DFT results

| Crystal | System | Functional | Remark | Result |
|---|---|---|---|---|
| TiCl4 on the bare (10-10) surface of wurtzite ZnO | coverage 0.75 × 10¹⁴ cm⁻², molecular state | rev-vdW-DF2//r²SCAN+rVV10 | not checked against measurements; at best metastable, as a reacted form is lower in r2SCAN+rVV10 | E_ads (negative for stable adsorption) -2.79 eV |
| P42/nmc tetragonal ZrO2, Ca on 3.12% of cation sites, compensating O vacancies on 1.56% of O sites | relaxed lattice parameters and positions (zero stress), one Zr31CaO63 SQS, no configurational averaging | DFT-r2SCAN | not checked against measurements | shortest pseudocubic lattice parameter 5.102 Å; intermediate pseudocubic lattice parameter 5.102 Å; largest of the three pseudocubic cell lengths 5.215 Å |
| bare Cu(111) substrate | ordered monolayer of the phosphonic acid C18H39O3P (R-PO(OH)2 → RPO3* + H2, R = octadecyl), coverage 3.64 molecules nm⁻², 1 per surface cell | optB88-vdW on rev-vdW-DF2 geometries | this kind of calculation missed its lab check; such changes were mostly too negative; noisy by about 0.05 eV | work function difference (coated minus uncoated) -0.75 eV |
| HfO2(-111) (monoclinic, chlorinated surface, 9.2 Cl/nm²) | reaction Hf* + 4 Cl* + NMe3(g) → Hf vacancy + HfCl4(NMe3)(g) at a top Hf atom (originally bonded to 4 O and 3 Cl), 1.31 nm² surface cell | HSE06-D3(BJ)//r²SCAN+rVV10 | not checked against measurements; includes the strain of a crowded layer; may include a rearrangement of the surface | overall reaction energy per atom removed 0.84 eV |
| amorphous InGaZnO4 (cooled at 3 K/ps) | O atom (bonded to 1 In and 2 Ga; 3.20 Å from the defect) at an O vacancy (charge 0; the missing O was bonded to 2 Ga and 2 Zn; nearest metals Ga at 1.5 Å, Zn at 1.8 Å, Zn at 1.9 Å, Ga at 2.4 Å and Zn at 3.5 Å) | DFT-r2SCAN | not checked against measurements; a learned potential made the glass; with the core hole its sign may differ | O 1s binding energy shift in the initial-state approximation, relative to the O mean in the pristine film -0.02 eV; initial-state O 1s core-level binding energy shift relative to the same atom in the defect-free structure 0.23 eV |
| 2-atom Sn nucleus on a Ru(0001) substrate | lowest-energy structure lying parallel to the surface | r²SCAN+rVV10 | - | min. d(Sn–Sn), intracluster 3.14 Å; min. distance to a surface ruthenium atom 2.72 Å; Σq_Bader over the cluster atoms 0.64 e; cluster-projected net spin moment, Hirshfeld scheme 0.0 Bohr magnetons; adhesion energy from a single-point free-cluster reference at the supported geometry (positive if bound) 7.40 eV |
| In-Ga-Zn oxide (amorphous, 4:2:3 metal atomic ratio) | O atom (bonded to 3 In and 1 Zn; 3.71 Å from the defect) at interstitial H (charge -1; as H on metal; nearest metals In at 1.8 Å, In at 2.1 Å, Zn at 2.5 Å, Ga at 2.5 Å and Zn at 3.2 Å) | DFT-r2SCAN | such values missed their lab check; a learned potential made the glass; usually not the lowest form at this charge | ¹⁷O quadrupole coupling C_Q (eQV_zz/h) -1.66 MHz; electric field gradient asymmetry parameter 0.64 |
| oxygen vacancy (V_O) close to the interface between amorphous Al2O3 and amorphous In3GaZn2O8 | z = 0.6 Å into amorphous In3GaZn2O8, with z = 0 at interface 2 | DFT-r2SCAN | one site in one model; shallow levels aren't counted; a lower structure may be missing | stable charge state across the a-In3GaZn2O8 band gap 2 e |